First-principles data

crystal  space group  system  functional  remark  electron work function [eV]
CoTi2S4  C2/m  (010) surface, 6.6 Å film  hybrid DFT (HSE06)  -  4.79
MgPt$_2$Si$_2$ (010) surface  C2/m  film thickness 10.3 Å  EV93  -  3.88
Zr$_3$PdAu$_2$Zn$_3$ (10-10) surface  P-62m  film thickness 6.4 Å  hybrid DFT (HSE06)  -  4.11
Ni$_2$CuIn (100) surface  I-4m2  film thickness 5.6 Å  DFT (r2SCAN)  -  4.56
RhGaSe$_3$  -  tin on the gallium site in a sheet, substituted fraction x = 1/4  DFT (PBEsol)  doubtful  5.12
Ti$_3$WNi$_2$ (110) surface  P4/mmm  film thickness 8.7 Å  DFT (PBEsol)  -  4.40
BaRhIn$_2$  -  (001) thin film, ≈8 Å thick, In → Ga substitution at the outermost In sites  DFT (r2SCAN)  -  3.56
HCoO$_2$ (10-10) surface  R-3m  film thickness 8.2 Å  DFT (PBEsol)  -  5.67
ScTi$_3$ (001) surface  Pmmn  film thickness 5.2 Å  DFT (r2SCAN)  -  3.32
La$_4$Sn$_2$O (100) surface  I4/mmm  film thickness 4.8 Å  DFT (r2SCAN)  -  2.83
AgIn$_4$ (110) surface  I4/mmm  film thickness 9.3 Å  DFT (PBEsol)  -  4.06
La$_5$As$_4$Bi (110) surface  I4/mmm  film thickness 12.4 Å  hybrid DFT (HSE06)  -  3.85